DFT results

Q: What does ωB97M-V//ωB97X-D3(BJ) give for the Cu(PF3) + Cl⁺ dissociation channel of isolated CuCl(PF3)⁺ (remark: not checked against measurements; the double hybrid and the other functionals disagree)?
A: The energy change on dissociation at 0 K is 8.07 eV.

Task: estimate the ωB97M-V//ωB97X-D3(BJ) result for the W(NH2)2 + NH2⁺ product channel in the gas-phase dissociation of W(NH2)3⁺ (remark: not checked against measurements; a ground state's spin is unsure).
Answer: energy change on dissociation at 0 K 9.04 eV

Task: estimate the ωB97M-V//ωB97X-D3(BJ) result for the unimolecular gas-phase decomposition of the rearranged RhHCl monocation to RhCl + H⁺ (remark: not checked against measurements).
Answer: energy change on dissociation at 0 K 8.05 eV

Q: What does ωB97M-V//ωB97X-D3(BJ) give for removal of one neutral chlorine atom from Si(CF3)Cl2⁺ in vacuum to leave Si(CF3)Cl⁺ (remark: not checked against measurements)?
A: The energy change on dissociation at 0 K is 4.50 eV.